TaCl5-adsorbed α-cristobalite SiO2 (101) surface, 4.9 single silanol groups/nm², adsorbed as the whole molecule, 0.61 per square nanometre
functional: r2SCAN+rVV10
E_def,surf: 0.29 eV
deformation energy of the adsorbate: 0.42 eV
ΔE_int of the deformed adsorbate and slab: -1.87 eV
nonlocal correlation contribution to the adsorption energy (dispersion): -0.43 eV
ΔE_ZPE on adsorption: 0.02 eV
maximum harmonic frequency of the adsorbate: 406 cm^-1